Computed values

Q: What does r2SCAN+SOC give for monoclinic Sr2PN (Cm, #8) (remark: doubtful: the cell and its end members may not have kept one structure)?
A: The SrN–SrP mixing energy (C2/m endmembers as reference) is 105.7 meV atom⁻¹.